Calculated properties

When WReS₄ (#187) (at 1.5 GPa) is calculated with rev-vdW-DF2, the magnetic moment is 0.00 Bohr magnetons per atom.
We ran PBE+D3 on CuGaS₂ (#156) (-2% biaxial strain in the (0001) plane) and found that its strain energy is 7.205 meV per atom and its mean biaxial stress (tension positive) is -3.062 GPa.
When Pb₂Ti₂P₃Cl₃ (#187) (at 1.5 GPa) is calculated with vdW-DF-C09, the calculated bandgap is 0.00 eV.
We ran DFT (LDA) on MnSe₂ (#62) and found that its density of states within about 0.4 eV of the Fermi energy is 0.618 states/eV per atom and its largest on-site spin moment is 2.219 μB. Measurements on MnSe2 (pyrite, Pa-3) find an ordered moment of 5 μB (for Mn).
When wurtzite ZnS is calculated with PBE0@PBE, the calculated bandgap is 3.96 eV. Experiment gives it a band gap of 3.91 eV (2H, 2 K, gap at Gamma).
We ran DFT (LDA) on SnZrO3 (Pm-3m) and found that its reciprocal of the direction-averaged inverse hole effective mass is 0.369 m0, its isotropic shear modulus μ (Hill approximation) is 80.09 GPa, its modulus of elasticity (Hill average) is 209.4 GPa, its elastic tensor component C11 is 354.7 GPa and its elastic tensor component C12 is 94.15 GPa.
When RhCu (Pm-3m) is calculated with DFT-PBE, the B_0 is 184 GPa.
We ran DFT (LDA) on Au₃Ag₃Sn₂ (#187) (remark: doubtful) and found that its density of states within about 0.2 eV of the Fermi energy is 0.261 states/eV per atom.